First-principles data

[TM] Sc₅GaN₆ (space group Cm): heat of formation = -1.39 eV atom⁻¹
[DFT-r2SCAN] ZnAu (space group P3̄m1), superlattice, 3/3 stacking: ρλ figure of merit for c-axis transport = 15.07 10⁻¹⁶ Ω m²